ScBN$_{2}$ in P$\bar{6}$m2, #187 by rev-vdW-DF2 => crystallographic density D$_{x}$ 3.413 g cm⁻³, average nearest-neighbor distance ⟨d$_{NN}$⟩ 1.835 Å, length of lattice vector a 3.011 Å, lattice parameter c 15.58 Å, ⟨d⟩ from the Sc site to its 3 NNs 1.901 Å
beta-BiI in C2/m, +1% biaxial strain in the (100) plane by optB88-vdW => E$_{strain}$ 0.854 meV/atom, average in-plane normal stress (+ tensile, − compressive) 0.319 GPa
elpasolite Cs$_{2}$LiYCl$_{6}$ in Fm$\bar{3}$m, #225 by r²SCAN => ε(0) 9.5
rock salt CdS by HSE06 => calculated direct band gap 3.021 eV [lab value: CdS (greenockite, P63mc): band gap 2.4 eV]
ordered Mg$_{0.875}$Zn$_{0.125}$O in P2/m, #10, at 1.5 GPa by LAK => calculated direct band gap 4.717 eV
ScInO$_{3}$ (scandium indium oxide) in R$\bar{3}$c, #167 by HSE03 => calculated direct band gap 3.125 eV
Hf$_{2}$ZrTiN$_{4}$ (hafnium zirconium titanium nitride) in Cm, #8, -1.6% biaxial strain in the (001) plane by PBE => average volume per atom 11.1 A^3/atom
CdHgS2 in P-4m2, +2.25% shear strain between [110] and [001] by r²SCAN => calculated direct band gap 0.579 eV
Th$_{2}$P$_{2}$SeS in P2$_{1}$/m, #11 by r²SCAN => minimum first-shell coordination distance d$_{min}$ of P 2.614 Å, distance from P to its farthest first-shell neighbor 3.231 Å
InCu$_{7}$O$_{4}$ (indium copper oxide) in P2/m, #10 by SevenNet-0+D3(BJ) (machine-learned potential) (remark: doubtful: it relaxed to a cell whose proportions differ from the given one's by over 8%) => enthalpy of formation -0.42 eV per atom
ordered Sn$_{0.25}$Si$_{0.75}$ in P$\bar{4}$m2, #115 by GW (G0W0@PBEsol) => calculated band gap 0.56 eV
Mn$_{2}$AlB$_{2}$ MAB phase, -1.6% uniaxial strain along [100] by PET-OMat-S (machine-learned potential) => E$_{strain}$ 2.832 meV/atom, uniaxial stress σ (positive in tension) -6.325 GPa
YPb$_{2}$TaO$_{6}$ (yttrium lead tantalum oxide) in P4/mmm, #123 by PBE => calculated direct band gap 1.697 eV
ordered Sn$_{0.2}$Si$_{0.8}$C in Imm2, #44 by LDA => harmonic mean of the directional hole effective masses 0.592 m_e
Co3Pb2S2 in R-3m by LDA => magnetic moment 0.00 Bohr magnetons per atom
Rb2Zn3N2Te in P6/mmm by MACE-MPA-0 (machine-learned potential) (remark: without LO-TO splitting) => highest phonon wavenumber at q = 0 (without LO–TO splitting) 705 1/cm